Y2AgBiAl2Ti2O12 (P1, triclinic) / MS2 / ρ 6.40 g cm⁻³
Li-Cu-Zn compound Li2Cu5Zn5 (P3m1, trigonal) / DFT-r2SCAN / ρ 7.32 g cm⁻³ / signed distance to the hull of all other phases (positive above) 13 meV atom⁻¹ / cohesive energy (E_coh) 2.62 eV/atom / density of states at the Fermi level 0.26 per eV per atom
ThRu4As10P2 (Imm2, orthorhombic) / DFT-r2SCAN / ρ 7.94 g cm⁻³ / signed distance to the hull of all other phases (positive above) 15 meV atom⁻¹ / cohesive energy (E_coh) 4.49 eV/atom
barium magnesium platinum oxide BaMgPt2O6 (C2221, orthorhombic) / DFT-r2SCAN / ρ 7.16 g cm⁻³ / signed distance to the hull of all other phases (positive above) -25 meV atom⁻¹ / cohesive energy (E_coh) 4.91 eV/atom
LaNi5Ge2 (Immm) / DFT-r2SCAN / ρ 8.25 g cm⁻³ / signed distance to the hull of all other phases (positive above) 70 meV atom⁻¹ / cohesive energy (E_coh) 4.75 eV/atom / density of states at the Fermi level 0.62 per eV per atom
delafossite silver aluminum oxide (R-3m, rhombohedral) / DFT-r2SCAN / ρ 6.29 g cm⁻³ / signed distance to the hull of all other phases (positive above) -59 meV atom⁻¹ / cohesive energy (E_coh) 5.22 eV/atom
beryllium cadmium zinc arsenide BeCd2ZnAs8 (P-1, triclinic) / r²SCAN+rVV10 / ρ 5.22 g cm⁻³ / signed distance to the hull of all other phases (positive above) 38 meV atom⁻¹ / cohesive energy (E_coh) 2.86 eV/atom
chalcopyrite magnesium silicon phosphide / DFT-r2SCAN / ρ 2.28 g cm⁻³ / signed distance to the hull of all other phases (positive above) -77 meV atom⁻¹ / cohesive energy (E_coh) 3.81 eV/atom; vs measured: density 2.296 g/cm³ (chalcopyrite, X-ray)
BeGa2GeN4 (I-42m, tetragonal) / r²SCAN+rVV10 / ρ 5.63 g cm⁻³ / signed distance to the hull of all other phases (positive above) 32 meV atom⁻¹ / cohesive energy (E_coh) 4.89 eV/atom
bismuth nickel telluride BiNi2Te3 (P-3m1, trigonal) / r²SCAN+rVV10 / ρ 8.49 g cm⁻³ / signed distance to the hull of all other phases (positive above) 15 meV atom⁻¹ / cohesive energy (E_coh) 3.49 eV/atom / density of states at the Fermi level 0.58 per eV per atom
technetium rhodium germanide Tc8RhGe (Amm2, orthorhombic) / DFT-r2SCAN / ρ 11.26 g cm⁻³ / signed distance to the hull of all other phases (positive above) 21 meV atom⁻¹ / cohesive energy (E_coh) 6.03 eV/atom / density of states at the Fermi level 0.70 per eV per atom
K4Ga3AlO8 (Pca21) / DFT-r2SCAN / ρ 3.63 g cm⁻³ / signed distance to the hull of all other phases (positive above) 3 meV atom⁻¹ / cohesive energy (E_coh) 4.60 eV/atom
Be2AsN3 (Imm2) / DFT-r2SCAN / ρ 4.36 g cm⁻³ / signed distance to the hull of all other phases (positive above) 6 meV atom⁻¹ / cohesive energy (E_coh) 4.82 eV/atom
bismuth manganese oxide Bi2MnO4 (P4/ncc, tetragonal) / r²SCAN+U / ρ 7.86 g cm⁻³ / signed distance to the hull of all other phases (positive above) 73 meV atom⁻¹
NiGeTe (Pbca, orthorhombic) / DFT-r2SCAN / ρ 7.65 g cm⁻³ / signed distance to the hull of all other phases (positive above) 26 meV atom⁻¹ / cohesive energy (E_coh) 3.78 eV/atom / density of states at the Fermi level 0.18 per eV per atom
CuBe2BSe4 (I-42m, tetragonal) / r²SCAN+rVV10 / ρ 5.00 g cm⁻³ / signed distance to the hull of all other phases (positive above) 22 meV atom⁻¹ / cohesive energy (E_coh) 4.18 eV/atom